First-principles data

## acid dissociation [As(C6H4O2)(OH)] ⇌ [AsO(C6H4O2)]⁻ + H⁺ in water, ligand, in any protonation state: catecholate
ωB97M-V/C-PCM//B3LYP-D4 with no outer waters and a literature proton hydration energy results
remark: the same calculation in ωB97M-V/SMD missed its lab check
pKa at 25 °C: 9.8

## BCl3 on Ge(100)-(2×1) bearing a SH–H pair on every dimer in the same-side (non-alternating) arrangement along the row, molecular adsorption, coverage 0.78 nm⁻²
r2SCAN+rVV10 results
remark: not checked against measurements
adsorption energy (negative if bound): -0.62 eV

## Nb2N (diniobium nitride) [P-31m], Sb in solid solution, chemical potentials bounded by the elemental phases or spontaneous vacancy formation, competing compounds not considered
RPBE on r2SCAN geometries results
remark: the same calculation in r2SCAN missed its lab check; this route is in doubt
equilibrium activation energy of diffusion by Nb vacancies, from its most stable site (Nb-rich): 5.15 eV
equilibrium activation energy of diffusion by Nb vacancies, from its most stable site (N-rich): 3.93 eV

## isolated Hf atom adsorbed at the B-type ledge of Pd(111) (triangular microfacet geometry)
transition-state theory on PBEsol results
remark: the same calculation in r2SCAN+rVV10 missed its lab check on barriers; the adatom is metastable, as it's lower once it enters or rearranges the surface; the program warned about an electronic state; the prefactor is assumed, and may be tenfold off; only a scale, as the barrier is under 3 kT
rate per path of descending the step by exchange (25 °C): 1.5e+12 s⁻¹
rate per path of descending the step by exchange (100 °C): 1.7e+12 s⁻¹
rate per path of descending the step by exchange (250 °C): 1.8e+12 s⁻¹
rate per path of descending the step by exchange (400 °C): 1.9e+12 s⁻¹

## gas-phase protolysis Ni(acac)2 + HN(CH3)2 → Ni(N(CH3)2)(acac) + Hacac, Hacac: acetylacetone (enol), acac: acetylacetonate
ωB97X-D3(BJ) results
Ni-N distance (new bond in the first product): 1.79 Å
Ni-N Mayer bond order (new bond in the first product): 1.06
Hirshfeld charge on the Ni in the first product: 0.32 e
H-O distance (new bond in the second product): 1.01 Å
H-O Mayer bond order (new bond in the second product): 0.86

## amorphous In-Ga-Zn oxide (In:Ga:Zn = 3:2:1), O atom (bonded to 1 In and 2 Ga; 2.71 Å from the defect) at an O vacancy with one H 2.3 Å away (charge -1; as H on metal; the missing O was bonded to 2 In and 2 Ga; the metals nearest to the vacant site are In at 1.8 Å, Ga at 2.2 Å, In at 2.4 Å, Ga at 2.4 Å and In at 2.8 Å)
DFT (r2SCAN) results
remark: not checked against measurements; a learned potential made the glass; metals trap two of the electrons, and in HSE06 such forms are almost never as stable as charge +1; without the cell's charged background, about 0.2 eV higher per unit of positive charge; with the core hole its sign may differ
initial-state O 1s binding-energy shift (relative to its element's mean in the defect-free film): 0.15 eV
initial-state O 1s binding-energy shift (relative to the same atom without the defect): 0.27 eV

## wurtzite zinc oxide [P6_3mc], Au dopant on a Zn site, charge state +1, off-center Au, free-carrier scattering neglected, defect concentration 1×10²⁰ cm⁻³, directionally averaged
r2SCAN + T-matrix and Boltzmann transport results
remark: this method missed its lab check on dopants that give free carriers; the defect's scattering is probably a little low; sensitive to a small gap between the defect's levels
lattice thermal conductivity at 300 K (free paths limited by boundaries to 20 nm): 8.67 W/(m K)
lattice thermal conductivity at 300 K (free paths limited by boundaries to 100 nm): 14.2 W/(m K)
lattice thermal conductivity at 300 K (free paths limited by boundaries to 1000 nm): 19.7 W/(m K)

## oxygen vacancy near the interface of (0001)-oriented GaN with HfO2, 3.0 Å into amorphous HfO2 from interface 1 (Ga face, (0001), of GaN), site bonded to 3 Hf, EF at the GaN VBM, relative to O2 molecules
HISS results
remark: one site in one model; the defect moves or rebonds away from this site; a lower structure may be missing; not checked against measurements
formation energy (charge +2): -2.49 eV

## amorphous In-Zn oxide (In:Zn = 1:5), O atom (of those within 4 Å) whose 1s level changes most at an O vacancy holding one H (charge +1)
HSE06 on r2SCAN geometries results
remark: such values missed their lab check; a learned potential made the glass; some sites include a lasting rearrangement of the glass
size of the quadrupole coupling C_Q of ¹⁷O (mean over 19 sites): 2.93 MHz
size of the quadrupole coupling C_Q of ¹⁷O (lowest of 19 sites): 1.26 MHz
size of the quadrupole coupling C_Q of ¹⁷O (highest of 19 sites): 5.82 MHz
scatter (1σ) of the size of the quadrupole coupling C_Q of ¹⁷O (over 19 sites): 1.46 MHz
size of the quadrupole coupling C_Q of ¹⁷O (mean over the 4 sites where it's bonded to 2 In and 2 Zn): 2.52 MHz
size of the quadrupole coupling C_Q of ¹⁷O (mean over the 5 sites where it's bonded to 1 In and 3 Zn): 2.80 MHz

## PH3 adsorbate on a clean TiC(100) substrate, coverage 0.82 per nm², reacted: split into PH2 (on C and Ti) and H (on C), 1 P-H bond opened
vdW-DF2 results
remark: the same calculation in r2SCAN+rVV10 missed its lab check; other products may be lower
reactive adsorption energy from the gas (negative if exothermic): -0.75 eV

## hydroxylated anatase TiO2(001) surface (4.7 terminal OH/nm²), Al atom (bonded to 3 C, and to O of the surface) of intact adsorbed AlMe3, adsorption density 0.78 nm⁻²
r2SCAN ΔSCF on r2SCAN+rVV10 geometries results
remark: its lab check passed, but had no case like this; the real surface's full reconstruction is left out; its calibration, in a metal, may not carry over; at best metastable, as a reacted form is lower
core-level Al 2p3/2 binding energy (from the vacuum level of the adsorbate-free surface, calibrated to one measured line): 77.38 eV

## the aqueous oxidation of the Si-Si bond of SiH(OH)-SiH2 in the ring SiH(OH)(SiH2)3 (a cluster model of amorphous silicon) by HO2⁻, 3 further explicit waters, etchant at 1 mol/L, multistep oxidation
ωB97M-V/SMD//B3LYP-D4 results
remark: this method missed its lab check; the change with temperature is unreliable
Gibbs energy barrier at 80 °C (largest rise from the reactants or any minimum reached first, even off the path): 42.2 kJ/mol
log10 of the Eyring rate per bond in s⁻¹ (80 °C, 1 mol/L of etchant): 6.6

## CaNiIn4 [Cmcm]
r2SCAN + spin-orbit coupling results
remark: not checked against measurements
ballistic conductance per area (across the (111) plane): 0.513 ×10¹⁵ S/m²
ballistic conductance per area (mean over all planes): 0.459 ×10¹⁵ S/m²

## amorphous HfO2 with 6.7 OH groups/nm², surface O atom (bonded to Hf, and to Ge of the adsorbate; accepting an H bond from O; level with the adsorbate-free surface's top heavy atom) beside reacted GeCl4 (split into Cl3Ge (on O) and Cl (on Hf)), adsorption density 0.84 nm⁻²
HSE06 ΔSCF on r2SCAN+rVV10 geometries results
remark: its lab check passed, but had no case like this; one small patch, and a learned potential made the glass; other products may be lower
core-level O 1s binding energy (from the vacuum level of the adsorbate-free surface, calibrated to one measured line): 535.84 eV
core-level O 1s binding-energy shift (relative to the substrate's own line): 1.49 eV

## Ta3N5 glass, one Ar atom
PBE0-D3(BJ) on r2SCAN+rVV10 geometries results
remark: not checked against measurements; a learned potential made the glass; in some cells a lower path may be missing, or what the saddle joins is unconfirmed, or the barrier is only a lower bound for its path, or counted from a lower form of the glass
barrier to diffusion (highest point of the easiest path through the glass, relative to the lowest site, median over 5 cells): 4.44 eV

## indium gallium oxide (amorphous, 1 In per 5 Ga), O atom (bonded to 3 Ga; 3.41 Å from the defect) at interstitial H (charge -1; as a hydroxyl; nearest metals Ga at 2.6 Å, In at 2.7 Å, Ga at 2.8 Å, Ga at 3.1 Å and Ga at 3.2 Å)
DFT (r2SCAN) results
remark: such values missed their lab check; a learned potential made the glass; metals trap two of the electrons, and in HSE06 such forms are almost never as stable as charge +1; includes a lasting rearrangement of the glass
quadrupole coupling C_Q of ¹⁷O: 6.07 MHz
field-gradient asymmetry η: 0.32